With harmonic transition-state theory on r²SCAN+rVV10//rev-vdW-DF2, we obtain for the reaction CH3C(C)OH* → CH2C(C)OH* + H* on Ir(100) (remark: the same calculation in rev-vdW-DF2 missed its lab check on barriers) a log10 of the forward rate constant in s⁻¹ (200 °C) of 3.5, a log10 of the forward rate constant in s⁻¹ (300 °C) of 5.0, a log10 of the forward rate constant in s⁻¹ (400 °C) of 6.0 and a log10 of the backward rate constant in s⁻¹ (300 °C, per site at unit coverages) of 4.1.